Crystal & Symmetry & Case & Functional & Remark & Mean radial displacement of the defect's first coordination shell (positive outward) [Å] & Maximum change in position of a host atom [Å] \\
\hline
ZrMg14Ca & P4/mmm, #123 & point defect V_{Mg} (q = 0) (site 2 of 5), calculated in a cell of 32 atoms & r2SCAN & - & -0.031 & 0.077 \\
Ni5Ir3Si8 & Cm, #8 & point defect V_{Ni} (q = 0) (next to 2 Ir, 2 Ni and 6 Si), calculated in a cell of 32 atoms & r2SCAN & - & -0.033 & 0.200 \\
Ta5Ti5Si6 & Amm2, #38 & point defect V_{Ta} (q = 0) (next to 5 Si, 6 Ta and 4 Ti), calculated in a cell of 32 atoms & r2SCAN & - & -0.013 & 0.145 \\
MgGaInO4 & R3m, #160 & point defect In_{Ga} (q = 0), calculated in a cell of 28 atoms & r2SCAN & - & 0.127 & 0.134 \\
FrPbF3 & R3c & neutral Fr vacancy, 30-atom cell & r2SCAN & - & 0.266 & 0.435 \\
Al3Hf12Mg & P4/mmm, #123 & point defect Al_{Hf} (q = 0) (site 2 of 5), calculated in a cell of 32 atoms & r2SCAN & - & -0.049 & 0.108 \\
GaFe6Ge & P-6m2, #187 & point defect Ge_{Fe} (q = 0) (site 2 of 2), calculated in a cell of 24 atoms & r2SCAN & - & 0.029 & 0.122 \\
barium iron tantalate & P4/mmm, #123 & point defect V_{O} (q = 0) (next to 2 Fe), calculated in a cell of 30 atoms & r2SCAN & not the ground state & 0.105 & 0.150 \\
MgCdZn2O4 & P-42m & neutral Zn vacancy, 32-atom cell & r2SCAN & - & 0.290 & 0.332 \\
Mo2W4C3 & Cm, #8 & point defect V_{W} (q = 0) (site 1 of 3), calculated in a cell of 27 atoms & r2SCAN & - & -0.051 & 0.124 \\
AuAsO4 & I-4, #82 & point defect V_{As} (q = 0), calculated in a cell of 48 atoms & r2SCAN & - & 0.198 & 0.243 \\
YCa4Se5 & I4/mmm, #139 & point defect V_{Ca} (q = 0) (site 1 of 2), calculated in a cell of 30 atoms & r2SCAN & - & 0.085 & 0.193 \\